DFT results

formula	space group	system	functional	result
orthorhombic SnAuCa4N2	Amm2, #38	-	PBEsol	elastic Debye temperature 300.8 K
Fe3Co4Pt3Ni2	Pm	Al substituting for Ni (13-fold site), 1 in 6	PBEsol	substitution energy -1.45 eV
WAl	Fd-3m	(111) surface, 10.8 Å film	LDA	calculated band gap 0.00 eV
Sn4CdSe5	-	film, in (001) orientation,, ≈15-Å-thick layer, film plane {100} in the underlying cubic frame	r²SCAN	density of states within about 0.2 eV of the Fermi level 0.111 states/eV per atom